{"formula": "a-SiO2 (4.1 OH/nm²)", "case": "reaction O-H* + MoCl5 → O-MoCl4* + HCl at a full inhibitor layer of butanoic acid (bound by nPrCOOH + OH* → C4H7O2* + H2O; 3.4 per nm²), 1.45 nm² cell", "xc": "HSE06-D3(BJ)//r2SCAN+rVV10", "remark": "not checked against measurements; one patch of a glass that a learned potential made; the separated products may be too high; the slab has a lower form", "reaction energy (from the separated reactants to the separated products) [eV]": 1.29}
{"formula": "decomposition CH3CCH* → CH3CC* + H* over MnP-structured RhSi (011), Si termination, axes b < a < c", "xc": "optB88-vdW//rev-vdW-DF2", "remark": "not checked against measurements", "reaction energy (each species adsorbed separately) [eV]": 0.63}
{"formula": "surface reaction CH3C(CH)(CH3)N(a) → CH3C(CH)CH3(a) + N(a) on the Si termination of hexagonal MoSi2(10-11)", "xc": "r2SCAN+rVV10//rev-vdW-DF2", "remark": "not checked against measurements", "reaction energy (each species adsorbed separately) [eV]": 0.57}
{"formula": "SiHI(ads) → SiI(ads) + H(ads) on Si-terminated tetragonal WSi2(112)", "xc": "rev-vdW-DF2", "remark": "not checked against measurements", "reaction energy (each species adsorbed separately) [eV]": -0.20}
{"formula": "Si0.5Ge0.5(100)-(2×1), with one F on each dimer atom", "case": "etch step (*Si)2(*SiF)GeF + H(g) → (*Si)(*SiF)GeHF + *Si• (H• breaking the Ge-Si back bond, from the Ge side), at a site where one Ge atom starts bonded to F at 1.74, Si at 2.40, Si at 2.41, Si at 2.46 Å, 1.22 nm² cell", "xc": "RPBE//r2SCAN+rVV10", "remark": "not checked against measurements; one random arrangement of the alloy; other bonds change too", "reaction energy (from the separated reactants to the product) [eV]": -1.20}
{"formula": "elementary step *MoCl5 + *SiH3 → *MoCl4 + *SiH3Cl on the Mo(110) surface", "xc": "rev-vdW-DF2", "remark": "this method puts whole depositions too far uphill", "reaction energy (each species adsorbed separately) [eV]": -0.37}
{"formula": "amorphous Si3N4, surface groups: 4.3 NH2/nm² + 4.3 NH/nm²", "case": "reaction N-H* + Mo(NMe2)4 → N-Mo(NMe2)3* + HNMe2 (Mo(NMe2)4 = tetrakis(dimethylamido)molybdenum) at a full inhibitor layer of acetic acid (bound by AcOH + NH2* → C2H3O2* + NH3; 4.3 per nm²), 1.16 nm² cell", "xc": "r2SCAN+rVV10", "remark": "not checked against measurements; its edge-sharing tetrahedra may be unusually reactive; its electronic state is in doubt; one patch of a glass that a learned potential made; the slab has a lower form", "reaction energy (from the separated reactants to the adsorbed products) [eV]": 0.57, "reaction energy (from the separated reactants to the separated products) [eV]": 0.29}
{"formula": "elementary step CNH2* + * → CNH* + H* on NiSi2(111) with Si termination", "xc": "optB88-vdW//rev-vdW-DF2", "remark": "not checked against measurements", "reaction energy (each species adsorbed separately) [eV]": -0.18}
{"formula": "W(110), with half a layer of O in threefold hollows (2×1)", "case": "reaction H2 → H* + H* (on the surface's metal atoms), 1.13 nm² cell", "xc": "r2SCAN+rVV10", "remark": "not checked against measurements", "reaction energy (from the separated reactants to the adsorbed products) [eV]": -1.10}
{"formula": "clean (111) surface of copper", "case": "reaction HfCp(OMe)3 → C8H13HfO3* + H* (by C-H scission; HfCp(OMe)3 = (cyclopentadienyl)trimethoxohafnium), 0.88 nm² cell", "xc": "optB88-vdW//r2SCAN+rVV10", "remark": "not checked against measurements", "reaction energy (from the separated reactants to the adsorbed products, with the surface annealed) [eV]": -0.60}
{"formula": "(0001) surface of rhenium carrying 1.0 Cl per nm² on the terrace", "case": "etch step *ReCl + *Cl → ReCl2(g) (the Re is an adatom, and takes Cl from the terrace), 1.05 nm² cell", "xc": "RPBE//r2SCAN+rVV10", "remark": "not checked against measurements; the open-shell product is less sure", "reaction energy (to the separated products) [eV]": 4.79, "desorption energy of the gaseous product [eV]": 4.48}
{"formula": "bare C54-TiSi2(001)", "case": "reaction [C2H6N]* + Ru(tmm)(CO)3 → [C2H6N]Ru(tmm)(CO)2* + CO (Ru(tmm)(CO)3 = tricarbonyl(trimethylenemethane)ruthenium) at a full inhibitor layer of bis(dimethylamino)dimethylsilane (bound by SiMe2(NMe2)2 → SiC4H12N* + C2H6N*; 1.3 per nm²), 1.57 nm² cell", "xc": "rev-vdW-DF2//r2SCAN+rVV10", "remark": "not checked against measurements; the slab has a lower form", "reaction energy (from the separated reactants to the separated products) [eV]": 2.15}
{"formula": "otherwise H-covered 4H-SiC(000-1) with bilayer steps", "case": "reaction SiH2Cl2(g) → SiH2Cl* + Cl* (dissociative adsorption) at two neighbouring atoms of a step's edge (bare Si and bare Si), 2.62 nm² cell", "xc": "ωB97M-V//r2SCAN+rVV10", "remark": "not checked against measurements; a structure isn't fully relaxed; its electronic state is in doubt", "reaction energy (from the separated reactants to the product) [eV]": -3.67}
{"formula": "clean (0001) surface of ruthenium", "case": "reaction Ru(tmm)(CO)3 → Ru(tmm)(CO)2* + CO* (Ru(tmm)(CO)3 = tricarbonyl(trimethylenemethane)ruthenium) at a full inhibitor layer of hexanethiol (bound by HexSH → C6H13S* + ½ H2; 5.7 per nm²), less one molecule per cell,, 1.57 nm² cell", "xc": "optB88-vdW//r2SCAN+rVV10", "remark": "not checked against measurements; the inhibitors move aside, over an unknown barrier", "reaction energy (from the separated reactants to the adsorbed products) [eV]": -0.73}
{"formula": "(NH2 + H)/Si(100)-(2×1) (1 NH2 and 1 H per dimer, all NH2 on the same side of the row)", "case": "reaction NH2* + BuSH → SBu* + NH3 (BuSH = butanethiol), 1.18 nm² cell", "xc": "rev-vdW-DF2//r2SCAN+rVV10", "remark": "not checked against measurements", "reaction energy (from the separated reactants to the adsorbed products) [eV]": -0.79, "reaction energy (from the separated reactants to the separated products) [eV]": -0.49, "desorption energy of the gaseous product [eV]": 0.30}
{"formula": "reaction Al(dmap)(CH3)* → Al(dmap)* + CH3* on Al-terminated θ-CuAl2(001)", "case": "dmap: 1-dimethylamino-2-propoxide", "xc": "rev-vdW-DF2", "remark": "this method puts whole depositions too far uphill", "reaction energy (each species adsorbed separately) [eV]": 0.27}
{"formula": "Cl-terminated Ge(111) with one Cl per top-layer Ge atom", "case": "etch step (*Ge)3GeCl + Cl(g) → (*Ge)2GeCl2 + *Ge• (Cl• breaking the Ge-Ge back bond), 1.25 nm² cell", "xc": "r2SCAN+rVV10", "remark": "not checked against measurements; its electronic state is in doubt; other bonds change too; without the halogen atom's spin-orbit coupling", "reaction energy (from the separated reactants to the product) [eV]": -0.05}
{"formula": "uncovered Pt(111) surface", "case": "reaction Cl* + SiMe3* → SiMe3Cl (ligand's removal by a reducing agent's fragment; following SiMe3Cl → SiMe3* + Cl*; the grafted Si is bonded to one Pt of the surface), 1.07 nm² cell", "xc": "r2SCAN+rVV10", "remark": "not checked against measurements; its electronic state is in doubt", "reaction energy (to the separated products) [eV]": 1.49, "reaction energy (to the adsorbed products, before desorption) [eV]": 0.69, "desorption energy of the gaseous product [eV]": 0.80}
{"formula": "reaction NiO(dmap)* → Ni(dmap)* + O* on Ni(111)", "case": "dmap: 1-dimethylamino-2-propoxide", "xc": "rev-vdW-DF2", "remark": "this method puts whole depositions too far uphill", "reaction energy (each species adsorbed separately) [eV]": 0.18}
{"formula": "reaction HMe-amd* → Me-amd* + H* on Al/Rh-terminated RhAl(110)", "case": "HMe-amd: N,N'-dimethylacetamidine, Me-amd: N,N'-dimethylacetamidinate", "xc": "optB88-vdW//rev-vdW-DF2", "remark": "not checked against measurements", "reaction energy (each species adsorbed separately) [eV]": -0.47}
{"formula": "the reaction AlClI* → AlCl* + I* on Al/Ni-terminated NiAl(110)", "xc": "rev-vdW-DF2", "remark": "this method puts whole depositions too far uphill", "reaction energy (each species adsorbed separately) [eV]": -0.14}
{"formula": "reaction AlH(Me-amd)* → AlH* + Me-amd* on Al-terminated RuAl(100)", "case": "Me-amd: N,N'-dimethylacetamidinate", "xc": "r2SCAN+rVV10//rev-vdW-DF2", "remark": "this method puts whole depositions too far uphill", "reaction energy (each species adsorbed separately) [eV]": 0.07}
{"formula": "cyclo[C(CH2)CHCHCHCH]_ads → cyclo[C(CH2)CCHCHCH]_ads + H_ads at the Al/Sc-terminated Al3Sc(111) surface", "xc": "r2SCAN+rVV10//rev-vdW-DF2", "remark": "not checked against measurements", "reaction energy (each species adsorbed separately) [eV]": 0.01}
{"formula": "the reaction Nb(CH3O)4* → Nb(CH3O)3* + CH3O* on Si-terminated NbSi2(10-12)", "xc": "rev-vdW-DF2", "remark": "this method puts whole depositions too far uphill", "reaction energy (each species adsorbed separately) [eV]": -0.45}